DFT results

[linear response in r²SCAN] Tm2RuZn3 [R-3m]: electron-phonon coupling constant = 0.42
[linear response in r²SCAN] Mo3B2 [P4/mbm]: electron-phonon coupling constant = 0.68
[linear response in PBEsol] NiPdSi2 [P21/m]: electron-phonon coupling constant = 0.29
[linear response in PBEsol] ZrTiN2 [R-3m]: electron-phonon coupling constant = 0.682
[linear response in r²SCAN] ErNiRu [Imma]: electron-phonon coupling constant = 0.44
[linear response in r²SCAN] Zr8O3N2 [C2/m]: electron-phonon coupling constant = 0.33
[linear response in r²SCAN] SrZnGe2 [Cmcm]: electron-phonon coupling constant = 0.65
[linear response in r²SCAN] SrMg2Zn3 [Cmmm], spin-orbit: if heavy: electron-phonon coupling constant = 0.33
[linear response in PBEsol] LiRu2Si [Fm-3m]: electron-phonon coupling constant = 0.695
[linear response in r²SCAN] Rh2Zn3 [I4/mmm], spin-orbit: if heavy: electron-phonon coupling constant = 0.237
[linear response in r²SCAN] CaCuGa4 [Cmcm]: electron-phonon coupling constant = 0.57
[linear response in r²SCAN] YAu6Si2 [P4/mmm]: electron-phonon coupling constant = 0.54